Simulation summary

Task: estimate the PBEsol result for InAlZnS₂Te₂ [C2, No. 5].
Answer: volume 26.7 Å³/atom

As measured, O2 (solid) has a refractive index of 1.25 (4 K).
Q: What does r2SCAN+D3(BJ) give for O [Cmcm]?
A: The E_onset (α = 10 μm⁻¹) is 1.402 eV, the R at 589 nm is 43.28 %, the n at 589 nm is 3.848, the k (589 nm) is 1.906, the n at 193 nm is 3.316 and the k (193 nm) is 0.665.

Q: What does LDA give for Cu₄Ni₃Ru [P4̄m2, No. 115] (remark: doubtful)?
A: The compression modulus is 231 GPa.

Q: What does PBEsol give for Cd4Se2STe [P1] (P1 order with 80% unlike pairs) (remark: doubtful: it relaxed to a cell whose proportions differ from the given one's by over 8%)?
A: The calculated band gap E_g is 0.52 eV.

Q: What does PET-OMat-S+D3(BJ) (machine-learned potential) give for ordered Sn₁.₅Si₁.₅N₄ [C2, No. 5] (+1.5% uniaxial strain along [001], other dimensions held)?
A: The energy difference ΔE with respect to the unstrained lattice is 2.108 meV/atom and the axial stress under uniaxial loading (tensile positive) is 3.723 GPa.

Q: What does PBEsol give for MgCd3O4 [Cmmm] (Imma order)?
A: The E_f is -1.44 eV per atom.

Q: What does r2SCAN give for Bi₃Mg₄Rb [P4/mmm, No. 123]?
A: The E_f is -0.48 eV per atom.

Q: What does r2SCAN give for WSi [P4/nmm, No. 129]?
A: The elastic modulus C13 is 176.6 GPa, the elastic modulus C33 is 458.0 GPa, the elastic modulus C44 is 221.1 GPa, the isotropic Poisson ratio (VRH) is 0.221, the longitudinal sound speed in the polycrystalline material is 6.247 km s⁻¹ and the isotropic aggregate V_S is 3.741 km s⁻¹.

Task: estimate the PBEsol result for ordered NaPt₂Se₀.₅S₂.₅ [Cm, No. 8] (remark: doubtful: two programs disagree under PBEsol).
Answer: direction-averaged hole mass m_h (harmonic mean) 0.913 m_e

Q: What does N12 give for Al₃CuNb₂ [R3̄m, No. 166]?
A: The elastic modulus C44 is 148.3 GPa, the isotropic Poisson ratio (VRH) is 0.149, the longitudinal sound speed in the polycrystalline material is 7.632 km s⁻¹, the isotropic aggregate V_S is 4.901 km s⁻¹ and the θ_D from the mean sound velocity is 654.4 K.

Q: What does PBEsol give for ordered Cd₀.₇₅Hg₀.₂₅S [R3m, No. 160] (+1% biaxial strain in the (11-20) plane)?
A: The volume is 25.2 Å³/atom.

Task: estimate the MACE-MPA-0 (machine-learned potential) result for PdCu4Ga [F-43m].
Answer: longitudinal sound speed in the polycrystalline material 4.189 km s⁻¹, isotropic aggregate V_S 1.895 km s⁻¹ and θ_D from the mean sound velocity 268.4 K